{"compound": "bare Ru(0001)", "system": "C atom (in C7H9; bonded to 3 C, and to Ru of the surface) of the adsorbed product of the step Ru(EtCp)2 → Ru(EtCp)* + EtCp*, coverage 0.99 per nm²", "method": "RPBE ΔSCF on r2SCAN+rVV10 geometries", "remark": "its lab check passed, but had no case like this; the product may have lower forms", "core-level C 1s binding energy (from the Fermi level, calibrated to one measured line) [eV]": 284.64}
{"compound": "bare Cu(111)", "system": "C atom (bonded to 3 H and N; one of 8 alike) of intact adsorbed Sn(NMe2)4, coverage 0.67 per nm²", "method": "r2SCAN ΔSCF on r2SCAN+rVV10 geometries", "remark": "its lab check passed, but had no case like this; partly dissociated, with a bond stretched by over 18%; at best metastable, as a reacted form is lower; a charge-transfer final state, so the main line may lie higher", "core-level C 1s binding energy (from the Fermi level, calibrated to one measured line) [eV]": 285.18}
{"compound": "bare GaN (10-10) substrate", "system": "C atom (in C6O5W; bonded to O and W; one of 4 alike) of reacted W(CO)6 (split into C6O5W (on Ga and N) and O (on Ga)), coverage 1.01 per nm²", "method": "r2SCAN ΔSCF on r2SCAN+rVV10 geometries", "remark": "its lab check passed, but had no case like this; other products may be lower; less sure, as electrons probably drifted into a level that the hole pulls down", "core-level C 1s binding energy (from the vacuum level of the adsorbate-free surface, calibrated to one measured line) [eV]": 291.84}
{"compound": "α-Al2O3 (0001) (hydroxylated, bridging OH: 15.3 nm⁻²)", "system": "C atom (in C6H14AlO2; bonded to 3 H and C; one of 4 alike) of the adsorbed product of the step O-H* + Al(OiPr)3 → O-Al(OiPr)2* + iPrOH, coverage 0.73 per nm²", "method": "r2SCAN ΔSCF on r2SCAN+rVV10 geometries", "remark": "its lab check passed, but had no case like this; the product may have lower forms", "core-level C 1s binding energy (from the vacuum level of the adsorbate-free surface, calibrated to one measured line) [eV]": 288.80}